Calculations on a pair made of a missing N atom and a Li-for-Ga substitution in hexagonal GaN (charge 0, spin 1/2, about Cs symmetry, nucleus: Ga with 3 N at 1.89 to 1.90 Å, 3.47 Å from the atom with the most spin) with r2SCAN on HSE06 geometries (remark: this charge is never the stable one; the isotropic part lacks core polarization; in a test radical the isotropic part was over 25% off the all-electron value) yield an isotropic hyperfine parameter a(⁶⁹Ga) of 66.1 MHz and a b(⁶⁹Ga) (axial hf term, A∥ = a + 2b) of 28.0 MHz.